compound; space group; system; method; remark; result
YCu6Ge2; P4/mmm; Pb substituting for Ge, 1 in 8; DFT (PBEsol); -; N(E) within ~0.4 eV of EF 0.328 states/eV per atom
tetragonal LiYS₂; I4₁/amd; (101)-oriented surface, t_film = 9.7 Å; MACE-MPA-0 (machine-learned potential); -; E_surf 0.50 J/m^2
orthorhombic ScZrGa₄; Imm2; (010)-oriented surface, t_film = 6.6 Å; DFT (r2SCAN); -; work function Φ 4.35 eV
A15 Nb₃Si; Pm3̄n; platinum at the niobium position, 1 in every 24 substituted; hybrid DFT (HSE06); -; N(E) within ~0.4 eV of EF 0.674 states/eV per atom
orthorhombic Nb₂WMo₃; Cmmm; (010)-oriented surface, t_film = 20.2 Å; DFT (r2SCAN); -; E_surf 2.96 J/m^2
monoclinic MnFeS₃; P2₁/m; (010)-oriented surface, t_film = 6.5 Å; DFT-LDA; doubtful; "N(E) within ~0.2 eV of EF 0.754 states/eV per atom; spin polarisation in the vicinity of the Fermi level -12.98 %; maximum local spin moment 1.565 Bohr magnetons"
Fe2NiB; Pnma; (100) surface, 7.9 Å film; PBEsol+DMFT; -; computed band gap 0.00 eV
tetragonal NaMnBi; P4/nmm; neutral bismuth vacancy defect, 24 atoms/cell; DFT-LDA; doubtful: the moment doesn't fit the electron count, so bands are partly filled on this k-mesh; "net spin magnetization integrated over the cell 0.523 Bohr magnetons; maximum local spin moment 3.527 Bohr magnetons"
orthorhombic NaHCl₂; Pnnm; -; hybrid DFT (HSE06); -; volume per atom 21.5 Å³/atom
tetragonal Na₂Fe₂OSe₂; I4/mmm; (100)-oriented surface, t_film = 4.0 Å; hybrid DFT (HSE06); -; magnetic moment per atom 1.14 μB/atom
monoclinic Pb₂PdCl₆; P2₁/c; (001)-oriented surface, t_film = 4.0 Å; DFT (r2SCAN); -; computed min. direct gap 2.054 eV
WCoGe; P-62m; (10-10) surface, 15.6 Å film; HSE12s; -; computed band gap 0.00 eV
rhombohedral Cs₂K₂CdP₂; R3̄m; -; DFT (PBEsol); -; "elastic modulus C33 36.31 GPa; elastic modulus C44 4.74 GPa; Poisson's ratio (Voigt–Reuss–Hill average) 0.312; longitudinal wave velocity of the polycrystalline aggregate 2.830 km s⁻¹; polycrystalline transverse sound velocity 1.478 km s⁻¹; elastic Debye temperature θD 144.6 K"
monoclinic Mg₄In₂AsPN₈; Pm; -; DFT-LDA; doubtful: it includes the strain energy of another functional's geometry; ΔE_mix vs. Pmn21 Mg₂InPN₄ and Pmn21 Mg₂InAsN₄ 3.980 meV per atom
monoclinic Ga₂Si₂O₇; C2/m; neutral hydrogen interstitial defect, relative to the pure elements, supercell of 33 atoms; DFT (PBEsol); -; defect formation energy 1.66 eV
tetragonal BaPt₂Zn₂; I4/mmm; (100)-oriented surface, t_film = 10.8 Å; HSE12s; -; work function Φ 3.30 eV
rhombohedral CoNi₃GeSi₃; R3; tin at the germanium position, 1 in every 4 substituted; TM; -; N(E) within ~0.4 eV of EF 0.362 states/eV per atom
Fe2Pd9Bi; P4/mmm; -; DFT (r2SCAN); -; "lattice constant a 3.953 angstrom; cell parameter along the c axis 11.79 angstrom"
rhombohedral Al₇P₃As₄; R3m; neutral aluminum vacancy defect (site 1 of 7), 56 atoms/cell; DFT (r2SCAN); -; "average outward relaxation of the first-neighbor shell around the defect -0.004 angstrom; displacement d_max of the most displaced host atom 0.077 angstrom"
AuAgBiSe3; P21/m; (010) surface, 6.1 Å film; DFT (r2SCAN); doubtful: it includes the strain energy of another functional's geometry; E_surf 0.28 J/m^2
triclinic MnVP₂O₈F₂; P1̄; neutral phosphorus vacancy defect, 28 atoms/cell; DFT (r2SCAN); doubtful; "net spin magnetization integrated over the cell 3 Bohr magnetons; maximum local spin moment 2.220 Bohr magnetons"
triclinic MgCd₄S₃Se₂; P1; neutral antisite selenium on the sulfur sublattice (next to 1 Cd and 3 Mg), 30 atoms/cell; DFT (PBEsol); -; "average outward relaxation of the first-neighbor shell around the defect 0.087 angstrom; displacement d_max of the most displaced host atom 0.094 angstrom"
MnPt12In3; P4/mmm; neutral Mn-on-In antisite (site 2 of 2), 32-atom cell, from the pure elements; DFT (PBEsol); -; defect formation energy 0.40 eV
tetragonal MgPt₂Al; I4/mmm; (100)-oriented surface, t_film = 10.2 Å; DFT (r2SCAN); -; computed band gap 0.00 eV